First-principles data

| Compound | Case | Method | Work function [eV] |
|---|---|---|---|
| Al₅Cu | slab cut parallel to the (001) plane, t_film ≈ 13 Å, surface ∥ parent {111}_cubic, outermost Al → Mg | RPBE | 3.02 |